Calculated properties

According to r²SCAN, silicon dioxide (SiO2) [P6_522, hexagonal] has a shortest Si–O bond length of 1.60 Å.